Formula; Case; Functional; Remark; Molecular adsorption energy (negative if bound) [eV]
bare W(110) slab; "Mo(CO)6 adsorbed on a full inhibitor layer of butyltrihydroxysilane (bound by Si(nBu)(OH)3 → SiC4H11O3* + ½ H2; 5.4 per nm²), less one molecule per cell,, A = 1.48 nm² per cell"; optB88-vdW//r2SCAN+rVV10; "not checked against measurements; the reference layer relaxed to a lower form"; -0.77
non-crystalline SiO₂ with 4.1 surface OH groups per square nanometer; "tetrakis(dimethylamido)molybdenum adsorbed on a full inhibitor layer of acetic acid (bound by AcOH + OH* → C2H3O2* + H2O; 3.4 per nm²), A = 1.45 nm² per cell"; HSE06-D3(BJ)//r2SCAN+rVV10; "not checked against measurements; one patch of a glass that a learned potential made; the slab has a lower form"; -0.50